DFT results

[r2SCAN meta-GGA] TaVCu6Zn4 (I4/mmm), at 10 GPa: change in volume = -5.674 %
[r2SCAN meta-GGA] BaMg₂O₃ (#71), biaxially strained by -0.8% in the (100) plane (remark: without LO-TO splitting): top optical phonon = 547 cm-1